DFT results

o-Hf0.5Zr0.5O2(100) on a-SiO2, O atom (bonded to 1 Al at 1.74 Å and 1 Zr at 1.89 Å with an angle of 127°; bonded to the added Al; 0.5 Å into the orthorhombic Hf0.5Zr0.5O2 from the interface) at an O vacancy with 2 Al in place of Hf and Zr beside it (charge 0; 1.1 Å into the orthorhombic Hf0.5Zr0.5O2 from the interface) in a stack; HSE06 ΔSCF (remark: atoms' shifts narrowly missed their lab check; one small model of the interface; the alloy is an ordered stand-in); XPS binding-energy shift of O 1s from the same atom's defect-free value: -0.28 eV